{"compound": "a shorted capacitor of tetragonal (P4mm) PbTiO3 (001) between Cr(001) electrodes", "system": "16 cation planes thick, ending in TiO2 below and PbO above, bcc Cr strained to fit the film, abrupt single-domain model, polarized away from the top interface, planes counted from the interface that the polarization points away from", "method": "r2SCAN+rVV10", "remark": "not checked against measurements", "mean cation Bader charge in cation plane 13 [e]": 1.43, "mean cation Bader charge in cation plane 14 [e]": 2.27, "mean cation Bader charge in cation plane 15 [e]": 1.43, "mean cation Bader charge in cation plane 16 [e]": 1.80}
{"compound": "a shorted capacitor of tetragonal (P4mm) BaTiO3 (001) on SrO-ended SrRuO3(001) and under Ag(001)", "system": "17 cation planes thick, ending in TiO2, cubic perovskite SrRuO3 and fcc Ag strained to fit the film, abrupt single-domain model, polarized away from the top interface, reached by spontaneous reversal from the opposite polarity, planes counted from the interface that the polarization points away from", "method": "r2SCAN+rVV10", "remark": "not checked against measurements", "mean cation Bader charge in cation plane 13 [e]": 2.29, "mean cation Bader charge in cation plane 14 [e]": 1.56, "mean cation Bader charge in cation plane 15 [e]": 2.29, "mean cation Bader charge in cation plane 16 [e]": 1.56, "mean cation Bader charge in cation plane 17 [e]": 2.27}
{"compound": "shorted capacitor of tetragonal (P4mm) BaTiO3 (001) on SrO-ended SrRuO3(001) and under TiN(001)", "system": "17 cation planes thick, ending in TiO2, cubic perovskite SrRuO3 and rock-salt TiN strained to fit the film, abrupt single-domain model, polarized away from the top interface, planes counted from the interface that the polarization points away from", "method": "r2SCAN+rVV10", "remark": "not checked against measurements; the top electrode is strained by up to 6.1%", "mean cation Bader charge in cation plane 13 [e]": 2.29, "mean cation Bader charge in cation plane 14 [e]": 1.56, "mean cation Bader charge in cation plane 15 [e]": 2.29, "mean cation Bader charge in cation plane 16 [e]": 1.56, "mean cation Bader charge in cation plane 17 [e]": 2.28}